First-principles data

SrCeH₆ (R-3m, rhombohedral); MACE-MPA-0 (machine-learned potential); G_VRH: 50.24 GPa; VRH-averaged elastic modulus E: 116.9 GPa; C11: 144.2 GPa; C12: 26.19 GPa; C13: 7.87 GPa; C33: 148.8 GPa
TiTaO₄ (R-3m, rhombohedral); PBEsol; volumetric mass density: 8.273 g cm⁻³; average nearest-neighbor distance ⟨d_NN⟩: 2.076 Å; a: 3.518 Å; length of lattice vector c: 16.45 Å; mean Ta-site bond distance (CN = 8): 2.092 Å
VTaO₄ (I-4m2, tetragonal), collinear AFM, moments changing sign from one (101) plane to the next; r²SCAN (remark: doubtful); N(E) within ~0.4 eV of E_F: 0.235 states/eV per atom
BaSrF₂Cl₂ (Imma, orthorhombic), +1% [010] uniaxial strain; HSE06@PBE; calculated VBM–CBM gap: 7.1 eV
KPtIn (F-43m, cubic); SevenNet-0 (machine-learned potential); G_VRH: 18.97 GPa; VRH-averaged elastic modulus E: 49.16 GPa; C11: 77.84 GPa; C12: 21.31 GPa; C44: 14.45 GPa; Poisson's ratio (Hill): 0.296
La3Ru4Fe4B6 (Fmm2); PET-OMat-S (machine-learned potential); ΔE_f: -0.3 eV atom⁻¹
Hf₂S₃Te (Ima2, orthorhombic); r²SCAN; calculated VBM–CBM gap: 0.2 eV
Mo4Se3S5 (Cm), -2.4% biaxial strain in the (100) plane; GFN1-xTB (tight binding) (remark: doubtful: it relaxed to a cell whose proportions differ from the given one's by over 8%); calculated VBM–CBM gap: 1.3 eV